{"compound": "Ga2O3 in the amorphous phase", "system": "Ga atom (bonded to 5 O at 1.88 to 2.00 Å), defect-free, quenched sample 6", "method": "r2SCAN with semicore states", "remark": "such values missed their lab check; a learned potential made the glass", "NQCC C_Q for Ga-71 [MHz]": 8.1}
{"compound": "gallium zinc oxide (amorphous, 1 Ga per 1 Zn)", "system": "Ga atom (with a share of the trapped electrons; neighbours O at 1.87, 1.90 and 1.92 Å; nearest metal Zn at 2.32 Å; 4.51 Å from the defect) at interstitial H (charge -1; as a hydroxyl; nearest metals Zn at 2.3 Å, Zn at 2.4 Å, Ga at 2.6 Å, Zn at 2.9 Å and Ga at 2.9 Å)", "method": "HSE06 on r2SCAN geometries", "remark": "such values missed their lab check; a learned potential made the glass; metals trap two of the electrons; includes a lasting rearrangement of the glass", "NQCC C_Q for Ga-71 [MHz]": -26.7, "quadrupolar asymmetry parameter η_Q": 0.48}